First-principles data

formula, space group, functional, result
Te17Se12, "P1, no. 1", a fit to the RPA's screening (on r2SCAN's bands), range-separation parameter μ 1.12 Å⁻¹
CdGe(SO4)2, "C2/m, no. 12", r²SCAN, shear modulus of elasticity 26 GPa; Young's modulus 67 GPa
half-Heusler TiPtSn, "F-43m, no. 216", r2SCAN+rVV10, crystal density 10.23 g/cm³; decomposition energy (negative if stable) -244 meV/atom; E_coh per atom 5.77 eV per atom
Zn26PtO27, "I4/mmm, no. 139", r2SCANh, calculated bandgap 1.36 eV